r²SCAN ΔSCF on HSE06+D3(BJ) geometries run on a-HfO2 on monolayer WS2, Hf atom (bonded to 5 O at 1.94 to 2.56 Å and 1 S at 2.93 Å; 2.0 Å from the defect's centre; 1.4 Å into the amorphous HfO2 from the interface) at an O dangling bond (backed by two Hf) (charge -1; 1.2 Å into the amorphous HfO2 from the interface) in a stack (remark: atoms' shifts narrowly missed their lab check; one small model of the interface; the frozen core made Hf's shifts 21% too large in test molecules) finished: EB(Hf 4f, with defect) − EB(Hf 4f, same atom without defect) = -0.69 eV
PBEsol ΔSCF on HSE06+D3(BJ) geometries run on a-HfO2 on monolayer WSe2, Hf atom (bonded to 6 O at 1.94 to 2.55 Å; 1.9 Å from the defect's centre; 2.4 Å into the amorphous HfO2 from the interface) at an O vacancy (charge 0; 4.2 Å into the amorphous HfO2 from the interface) in a stack (remark: atoms' shifts narrowly missed their lab check; one small model of the interface; the frozen core made Hf's shifts 21% too large in test molecules) finished: Hf 4f CLS vs. mean BE inside defect-free a-HfO2 = -0.71 eV, initial-state part of ΔEB(Hf 4f) w.r.t. the mean EB of interior sites in amorphous HfO2 with the defect absent = -0.32 eV, final-state contribution to the Hf 4f core-level shift relative to the mean line inside defect-free amorphous HfO2 = -0.39 eV
HSE06 ΔSCF run on monoclinic HfO2(001) on amorphous SiO2, Hf atom (bonded to 5 O at 1.89 to 2.25 Å and 1 H at 2.01 Å; bonded to the added H; 1.2 Å into the monoclinic HfO2 from the interface) at interstitial H (charge -1; 0.4 Å into the monoclinic HfO2 from the interface) in a stack (remark: atoms' shifts narrowly missed their lab check; one small model of the interface; the frozen core made Hf's shifts 21% too large in test molecules) finished: EB(Hf 4f, with defect) − EB(Hf 4f, same atom without defect) = -0.62 eV
HSE06 ΔSCF run on amorphous SiO2 with an orthorhombic Hf0.5Zr0.5O2(100) overlayer, Hf atom (bonded to 6 O at 2.02 to 2.34 Å; 2.1 Å from the defect's centre; 6.3 Å into the orthorhombic Hf0.5Zr0.5O2 from the interface) at an O vacancy (charge -2; 5.9 Å into the orthorhombic Hf0.5Zr0.5O2 from the interface) in a stack (remark: atoms' shifts narrowly missed their lab check; one small model of the interface; the alloy is an ordered stand-in; the frozen core made Hf's shifts 21% too large in test molecules) finished: EB(Hf 4f, with defect) − EB(Hf 4f, same atom without defect) = -1.16 eV